Crystal	System	Theory	Remark	Result
clean NiSi(010) surface (indexed in Pnma with b as the shortest axis)	C atom (bonded to 2 O, and to Si of the surface) of intact adsorbed CO2, at a coverage of 0.89/nm²	r²SCAN on r²SCAN+rVV10 geometries	the thin slab distorts; the surface is metastable, as it has a lower form	Bader effective charge of carbon in the ground state 1.03 e; atoms-in-molecules (AIM) charge on C with the core vacancy present and its charge counted 0.19 e; number of electrons gained by the adsorbate on core-hole formation from Bader analysis, which overestimates the charge transfer 0.80
clean Ru(0001)	C atom (in C14H16Ru; bonded to 3 H and C; one of 2 alike) of reacted Ru(EtCp)2 (split into C14H16Ru (on Ru) and 2 × H (on Ru)), at a coverage of 0.99/nm²	r²SCAN on r²SCAN+rVV10 geometries	other products may be lower; the hole is probably overscreened in this small cell; a charge-transfer final state, so the main line may lie higher	atoms-in-molecules (AIM) charge on C with the core vacancy present and its charge counted -1.08 e; number of electrons gained by the adsorbate on core-hole formation from Bader analysis, which overestimates the charge transfer 0.56
(101) face of alpha-cristobalite SiO2 carrying 4.9 hydroxyls per square nanometre as single silanols	C atom (in C8H21HfO4; bonded to 2 H, O and C; C-O 1.45 Å, C-C 1.51 Å) of reacted Hf(OEt)4 (turned into C8H21HfO4 (with H from the slab, on O)), at a coverage of 0.61/nm²	r²SCAN on r²SCAN+rVV10 geometries	other products may be lower	Bader effective charge of carbon in the ground state 0.45 e; atoms-in-molecules (AIM) charge on C with the core vacancy present and its charge counted -0.57 e; number of electrons gained by the adsorbate on core-hole formation from Bader analysis, which overestimates the charge transfer 0.07
pristine RuAl (110) facet	C atom (bonded to 2 H, N and C) of intact adsorbed HNEtMe, at a coverage of 1.00/nm²	r²SCAN on r²SCAN+rVV10 geometries	-	Bader effective charge of carbon in the ground state 0.34 e; atoms-in-molecules (AIM) charge on C with the core vacancy present and its charge counted -0.78 e; number of electrons gained by the adsorbate on core-hole formation from Bader analysis, which overestimates the charge transfer 0.39
hydrogen-passivated Si(100)-2×1 surface with a single H on every dimer atom	C atom (in C5H6F3O2; bonded to H, O and 2 C) of reacted trifluoroacetylacetone (enol) (turned into C5H6F3O2 (with H from the slab, on Si)), at a coverage of 0.85/nm²	r²SCAN on r²SCAN+rVV10 geometries	other products may be lower	Bader effective charge of carbon in the ground state 0.56 e; atoms-in-molecules (AIM) charge on C with the core vacancy present and its charge counted -0.55 e; number of electrons gained by the adsorbate on core-hole formation from Bader analysis, which overestimates the charge transfer 0.16
hydroxylated α-Al2O3(0001) (15.3 bridging OH/nm²)	C atom (in C2H6AlO3; bonded to 3 H and O) of the adsorbed product of the step O-AlMe2* + O3 → O-AlMe(OOOMe)* (earlier: AlMe3 monomer binds at O-H and loses Me as CH4), at a coverage of 0.73/nm²	r²SCAN on r²SCAN+rVV10 geometries	the product may have lower forms	Bader effective charge of carbon in the ground state 0.46 e; atoms-in-molecules (AIM) charge on C with the core vacancy present and its charge counted -0.61 e; number of electrons gained by the adsorbate on core-hole formation from Bader analysis, which overestimates the charge transfer 0.07
amorphous HfO2 with 6.7 OH per nm²	C atom (bonded to 2 C and S) of intact adsorbed PhSH, coverage 0.84 per nm²	r²SCAN on r²SCAN+rVV10 geometries	one small patch, and a learned potential made the glass	Bader effective charge of carbon in the ground state -0.28 e; atoms-in-molecules (AIM) charge on C with the core vacancy present and its charge counted -1.25 e; number of electrons gained by the adsorbate on core-hole formation from Bader analysis, which overestimates the charge transfer 0.14
gaseous tetrafluoroethylene (C2F4)	C atom (bonded to 2 F and C; one of 2 alike), isolated molecular species	r²SCAN on r²SCAN+rVV10 geometries	-	Bader effective charge of carbon in the ground state 1.11 e; atoms-in-molecules (AIM) charge on C with the core vacancy present and its charge counted 0.26 e
Ir(111)-(2×2) with 0.25 ML of O in fcc sites	C atom (bonded to 2 H and 2 C; 2.5 Å above the adsorbate-free surface's top heavy atom) of intact adsorbed Ru(EtCp)2, at a coverage of 0.98/nm²	r²SCAN on r²SCAN+rVV10 geometries	partly dissociated, with a bond stretched by over 18%	Bader effective charge of carbon in the ground state 0.11 e
β-Si3N4(0001) with 6.0 NH2 and 6.0 NH per nm²	C atom (in C4H10Al; bonded to 2 H, C and Al; one of 2 alike) of the adsorbed product of the step N-H* + AlEt3 → N-AlEt2* + C2H6, coverage 0.67 per nm²	r²SCAN on r²SCAN+rVV10 geometries	the product may have lower forms	Bader effective charge of carbon in the ground state -0.56 e; atoms-in-molecules (AIM) charge on C with the core vacancy present and its charge counted -1.29 e; number of electrons gained by the adsorbate on core-hole formation from Bader analysis, which overestimates the charge transfer 0.15; max–min spread in initial-state C 1s chemical shifts among like atoms 0.14 eV
gaseous chlorodimethylaluminium dimer ([AlMe2Cl]2)	C atom (bonded to 3 H and Al; one of 4 alike), isolated molecule	r²SCAN on r²SCAN+rVV10 geometries	-	Bader effective charge of carbon in the ground state -0.76 e; atoms-in-molecules (AIM) charge on C with the core vacancy present and its charge counted -1.38 e
bare amorphous InGaZnO4	C atom (in C2H6N; bonded to 3 H and N; one of 2 alike) of the adsorbed product of the step Ta(NMe2)5 → Ta(NMe2)4* + NMe2*, coverage 0.86 per nm²	r²SCAN on r²SCAN+rVV10 geometries	one small patch, and a learned potential made the glass; the product may have lower forms	Bader effective charge of carbon in the ground state 0.29 e; atoms-in-molecules (AIM) charge on C with the core vacancy present and its charge counted -0.77 e; number of electrons gained by the adsorbate on core-hole formation from Bader analysis, which overestimates the charge transfer 0.16; max–min spread in initial-state C 1s chemical shifts among like atoms 0.11 eV